Simulation summary

Within HSE, O₂P₂S₆Sr₃ in C2/m is found to have a magnetization M of 0.0 μB/atom.
Sr3Ge2O7 in P21/c was studied in r2SCANh, where its magnetization M equals 0.0 μB/atom.
intermetallic LaMg₅Ga₂ in Immm was studied in r²SCAN, where its magnetization M equals 0.0 μB/atom.
Y5Co2Au in I4/mcm was studied in r²SCAN, where its magnetization M equals 0.0 μB/atom.
the yttrium gallium oxide Y₄Ga₂O in P2₁/m was studied in r²SCAN (remark: the magnetic order is undecided), where its magnetization M equals 0.1 μB/atom.
C₆N₄O in P2₁/c was studied in HSE06+D3, where its magnetization M equals 0.0 μB/atom.
CdSeTeZn in R3m was studied in r2SCAN+rVV10, where its magnetization M equals 0.0 μB/atom.
Within r²SCAN, Nb5W in Cmmm is found to have a magnetization M of 0.0 μB/atom.
the niobium chromium silicide Nb₄Cr₂Si₅ in Ibam was studied in r²SCAN, where its magnetization M equals 0.0 μB/atom.
intermetallic Ho₃Ni₆Ga₂ in Im3̄m was studied in r²SCAN (remark: 4f moments left out), where its magnetization M equals 0.0 μB/atom.
Within r²SCAN, intermetallic Hf₄CoGa in P4/mcc is found to have a magnetization M of 0.0 μB/atom.
calcium orthotellurate (Ca₃TeO₆) in R3̄ was studied in r²SCAN, where its magnetization M equals 0.0 μB/atom.
Within r2SCANh, Ba3Lu2O6 in I4/mmm is found to have a magnetization M of 0.0 μB/atom.
Within r²SCAN, intermetallic YFe₃ in R3̄m is found to have a magnetization M of 1.6 μB/atom. Experimentally, it has a saturation moment per atom of 1.25 μB.
Within r2SCAN+rVV10, Bi₄Sb₃Te in Pm is found to have a magnetization M of 0.0 μB/atom.
Within r²SCAN, AsS₄Th₅ in Immm is found to have a magnetization M of 0.0 μB/atom.